C4H16Cl2N2O10 (P2_1/c) by r2SCAN+rVV10 → electron density of states mass 0.86 m_e, effective density of conduction states at 300 K 2e+19 per cm³, distance to the next conduction band 0.24 eV, hole mass 50 m_e, hole density of states mass 22 m_e, effective density of valence states at 300 K 2.6e+21 per cm³